First-principles data

| Compound | Symmetry | Case | Theory | Remark | Result |
|---|---|---|---|---|---|
| tetragonal BaMnGe | #129 | -1% (100) biaxial strain | GGA-PBEsol | - | magnetization M 0.76 μ_B/atom |
| rhombohedral CaCu<sub>4</sub>P<sub>2</sub> | #166 | +0.5% (0001) biaxial strain | HSE | without LO-TO splitting | highest-frequency Γ mode without LO–TO splitting 288 cm-1 |